Task: estimate the transition-state theory on HSE06-D3(BJ)//r2SCAN+rVV10 result for the etch step (*O)3Si(NH2) + HF(g) → (*O)2SiF(NH2) + *OH (HF breaking the Si-O back bond, with a neighbouring group of the surface as the proton's relay) on α-cristobalite SiO2(101) with 4.9 NH2 per nm² (1.63 nm² cell) (remark: r2SCAN+rVV10 missed its lab check on barriers; the surface is metastable, as it has a lower form).
Answer: common logarithm of the rate in s⁻¹ per empty site for crossing the barrier from the gas at 1 Torr and 250 °C -6.1, common logarithm of the rate in s⁻¹ per empty site for crossing the barrier from the gas at 1 Torr and 600 °C -2.8, log10(k/s⁻¹) for barrier crossing from the adsorbed state at 25 °C -13.0, log10(k/s⁻¹) for barrier crossing from the adsorbed state at 250 °C -2.0 and log10(k/s⁻¹) for barrier crossing from the adsorbed state at 600 °C 3.8